Calculated properties

Q: What does PBE+D3(BJ) give for CdS [F-43m] (on the lattice of CdSe)?
A: The G_VRH is 18.11 GPa, the Hill-averaged Young's modulus is 45.36 GPa, the C11 is 45.58 GPa, the C12 is 23.02 GPa and the C44 is 24.87 GPa.
Measurements on unstrained CdS (hexagonal, P63mc) find a shear modulus of 15 GPa (293 K, polycrystal average from single-crystal data) and a Young's modulus of 42 GPa (293 K, polycrystal average from single-crystal data).